r2SCAN+rVV10 predicts that hydroxyl-terminated monoclinic-phase HfO2(001) carrying 7.6 bridging OH groups per nm², after 5.7 OH groups per nm² were each replaced by one F (1.05 nm² cell) (remark: from a provisional projection) has a mean ICOHP of the intact back bonds to O before the modification (surface Hf bonded to 1 F of the added atoms) of -4.76 eV and a mean ICOHP of the intact back bonds to O after the modification (surface Hf bonded to 1 F of the added atoms) of -4.78 eV.

r2SCAN+rVV10 gives initially bare a-InGaZnO4 after replacement of 7.7 O/nm² with F (2 F per O replaced) (1.16 nm² cell) (remark: a rebuilt layer, which a real surface needn't reach; from a provisional projection; one patch of a glass that a learned potential made) a mean ICOHP of the intact back bonds to O before the modification (surface In bonded to 1 F of the added atoms) of -4.25 eV and a mean ICOHP of the intact back bonds to O after the modification (surface In bonded to 1 F of the added atoms) of -4.51 eV.